Simulation summary

Calculations on sulfur trapped by the silicon vacancy in titanium monosilicide [Pnma] with RPBE on rescaled r2SCAN geometries (remark: not checked against measurements) yield a log10 of the vacancy-to-host-atom ratio at which half of the sulfur is trapped at 100 °C of -67.0, a log10 of the vacancy-to-host-atom ratio at which half of the sulfur is trapped at 400 °C of -37.4 and a log10 of the vacancy-to-host-atom ratio at which half of the sulfur is trapped at 800 °C of -23.7.
Calculations on S trapped at a vacancy of Si in RhSi [Pnma] with PBEsol on rescaled r2SCAN geometries (remark: not checked against measurements) yield a log10 of the vacancy-to-host-atom ratio at which half of the sulfur is trapped at 100 °C of -75.9, a log10 of the vacancy-to-host-atom ratio at which half of the sulfur is trapped at 400 °C of -42.4 and a log10 of the vacancy-to-host-atom ratio at which half of the sulfur is trapped at 800 °C of -26.9.
Calculations on sulfur trapped by the aluminum vacancy in titanium trialuminide [I4/mmm] (minimum-energy site among the crystallographically distinct Al positions) with r2SCAN+rVV10 on rescaled r2SCAN geometries (remark: not checked against measurements) yield a log10 of the vacancy-to-host-atom ratio at which half of the sulfur is trapped at 100 °C of -64.8, a log10 of the vacancy-to-host-atom ratio at which half of the sulfur is trapped at 400 °C of -36.3 and a log10 of the vacancy-to-host-atom ratio at which half of the sulfur is trapped at 800 °C of -23.1.
Calculations on vacancy-trapped sulfur in platinum [Fm-3m] with PBEsol on rescaled r2SCAN geometries (remark: not checked against measurements; run without spin, though r2SCAN would give the crystal moments; the small cell strains the interstitial, raising its energy) yield a log10 of the vacancy-to-host-atom ratio at which half of the sulfur is trapped at 100 °C of -35.2, a log10 of the vacancy-to-host-atom ratio at which half of the sulfur is trapped at 400 °C of -20.0 and a log10 of the vacancy-to-host-atom ratio at which half of the sulfur is trapped at 800 °C of -13.0.
Calculations on sulfur trapped by the silicon vacancy in zirconium disilicide [Cmcm] (minimum-energy site among the crystallographically distinct Si positions) with RPBE on rescaled r2SCAN geometries (remark: not checked against measurements; includes the vacancy's move to another kind of site) yield a log10 of the vacancy-to-host-atom ratio at which half of the sulfur is trapped at 100 °C of -47.8, a log10 of the vacancy-to-host-atom ratio at which half of the sulfur is trapped at 400 °C of -26.6 and a log10 of the vacancy-to-host-atom ratio at which half of the sulfur is trapped at 800 °C of -16.7.